Cr3Fe2Ir4 (Immm); GGA-PBEsol (remark: not the ground state; doubtful: two programs disagree under PBEsol); cell volume per atom: 12.6 Å³/atom
La2FeGe4 (Amm2); GGA-PBEsol; average DOS within approximately ±0.4 eV of the Fermi level: 0.680 states/eV per atom; spin polarisation of the electronic states near the Fermi level: -19.60 %; highest spin magnetic moment among all atomic sites: 1.385 Bohr magnetons
WReSe4 (Pmmn); LDA (remark: doubtful: it includes the strain energy of another functional's geometry); enthalpy of formation: -0.31 eV/atom
Ti5Zn2Ga5 (C2/m); GGA-PBEsol; enthalpy of formation: -0.41 eV/atom
Ca3Mg4 (I4/mmm); WC; calculated band gap: 0.00 eV
CdI2-type ZrTe2; OFR2; average DOS within approximately ±0.4 eV of the Fermi level: 0.282 states/eV per atom
RuPt12Pd3 (P4/mmm), Ag_Pt center (site 4 of 5), 1 in 24; r²SCAN; cell length a: 3.919 angstrom; lattice parameter c: 15.76 angstrom; avg. dopant–NN distance (12 neighbors): 2.783 angstrom; volume change per atom: 0.309 %
CoNi (R-3m), (10-11) face, 8.5 Å film; HSE; average DOS within approximately ±0.2 eV of the Fermi level: 0.271 states/eV per atom; spin polarisation of the electronic states near the Fermi level: -16.69 %; highest spin magnetic moment among all atomic sites: 2.187 Bohr magnetons
Sc2Rh3Ga (P-3m1); r²SCAN; average DOS within approximately ±0.4 eV of the Fermi level: 0.283 states/eV per atom
Al4PAs3 (P3m1), (11-20) face, 4.0 Å film; LDA; conduction band minimum below the vacuum level: 3.78 eV
K2NaTiOF5 (I4mm), (100) face, 8.8 Å film; GGA-PBEsol; calculated band gap: 3.87 eV
CdZn4Se4Te (I-4m2), (100) face, 6.2 Å film; HSE; calculated band gap: 2.33 eV